DFT results

rev-vdW-DF2 gives Ru(CH3NC(CH3)NCH2)(Me-amd)(CO)2 adsorbed on Ru(10-15) (Me-amd: N,N'-dimethylacetamidinate) (remark: some starts fell apart, so it may be short-lived) a shortest bond between an Ru atom of the adsorbate and an Ru atom of the surface of 2.68 Å, a shortest C-Ru distance (adsorbate C, surface Ru) of 2.03 Å, a shortest N-Ru distance (adsorbate N, surface Ru) of 2.13 Å, a shortest O-Ru distance (adsorbate O, surface Ru) of 2.34 Å, a longest intra-adsorbate C-N bond length of 1.48 Å and a longest C–C bond in the adsorbed species of 1.51 Å.